Computed values

RPBE//rev-vdW-DF2 run on (CH3)2NNH2 adsorbed on Mo/N-terminated β-Mo2N(001) (remark: the same calculation in rev-vdW-DF2 missed its lab check) finished: E_ads (negative if bound) = -0.53 eV, formation energy referenced to gas-phase CH4, NH3 and H2 = 3.38 eV
r2SCAN+rVV10 run on CoCp2 adsorbed on fluorinated α-Al2O3(0001), with 15.3 bridging F per nm², coverage 0.73 per nm², intact (remark: not checked against measurements) finished: adsorption energy E_ads (negative = exothermic) = -0.40 eV
HSE06-D3//r2SCAN+rVV10 run on ZnMe2 adsorbed on Si0.5Ge0.5(100)-(2×1), with one H on each dimer atom, coverage 0.82 per nm², intact (remark: not checked against measurements; one random arrangement of the alloy; at best metastable, as a reacted form is lower in r2SCAN+rVV10) finished: adsorption energy E_ads (negative = exothermic) = -0.51 eV
ωB97M-V//r2SCAN+rVV10 run on SiH(NMe2)3 adsorbed on bare anatase TiO2(101), coverage 0.86 per nm², intact (remark: not checked against measurements; at best metastable, as a reacted form is lower in r2SCAN+rVV10) finished: adsorption energy E_ads (negative = exothermic) = -1.61 eV